First-principles data

Formula	Space group	Functional	Formation energy from the elements [eV per atom]
Zr2TiSnS8	P2/m	PBE+D3(BJ)	-1.27